Simulation summary

ωB97M-V/SMD//B3LYP-D4 run on cleavage of the Ga–O bond by H2SO4 in water for the Ga(OH)2(H2O)-OGa(OH)2(H2O) cluster model of Ga2O3, 3 further explicit waters, etchant at 1 mol/L, its parts already together, a path on which the metal first binds the new group (remark: this method missed its lab check; includes the metal's uptake of water; the metal may hold too few waters; forms with a further bridge, which can be much lower, were left out) finished: electronic energy change on forming the reactant complex from the isolated reactants = -137.9 kJ mol⁻¹, electronic energy of the first transition state (Ga-O bond formation) relative to the separated reactants = -117.8 kJ mol⁻¹, electronic energy of the intermediate (bond intact, new non-water ligand on the metal) relative to separated reactants = -160.5 kJ mol⁻¹, relative electronic energy of TS2 (Ga-O scission, separated reactants as zero) = -108.4 kJ mol⁻¹, ΔE_el(separated reactants → product complex) = -135.1 kJ mol⁻¹